DFT results

Compound  Space group  Case  Method  Remark  Result
h-BN  P6$_{3}$/mmc  C dopant on a B site paired with a B vacancy defect (C$_\text{B}$–Vac$_\text{B}$), at the measured lattice, charge 0, spin 1, about Cs symmetry, nucleus: N with 2 B at 1.39 to 1.41 Å, 2.73 Å from the atom with the most spin  r2SCAN on HSE06 geometries  not fully relaxed; in a test radical the isotropic part was over 25% off the all-electron value  isotropic ¹⁴N hyperfine coupling a 58.5 MHz; axial ¹⁴N hyperfine coupling b (A∥ = a + 2b) 18.2 MHz
wurtzite AlN  P6$_{3}$mc  Mg dopant on an Al site paired with a Si dopant on an Al site (Mg$_\text{Al}$–Si$_\text{Al}$), charge +1, spin 1/2, about C1 symmetry, nucleus: N with 3 Al at 1.90 to 1.91 Å and 1 Mg at 2.24 Å, with the most spin  r2SCAN on HSE06 geometries  in a test radical the isotropic part was over 25% off the all-electron value  isotropic ¹⁴N hyperfine coupling a 30.1 MHz; axial ¹⁴N hyperfine coupling b (A∥ = a + 2b) 26.1 MHz
wurtzite GaN  P63mc  Ca on Ga's site next to S on N's site, charge +1, spin 1/2, about Cs symmetry, nucleus: N with 4 Ga at 1.92 to 1.96 Å, 2.86 Å from the atom with the most spin, mean of 2 alike  PBEsol on HSE06 geometries  -  isotropic ¹⁴N hyperfine coupling a 2.33 MHz; axial ¹⁴N hyperfine coupling b (A∥ = a + 2b) 3.25 MHz; quadrupole coupling eQVzz/h of ¹⁴N 0.24 MHz; net spin on the atom (in its Voronoi cell) 0.061 electrons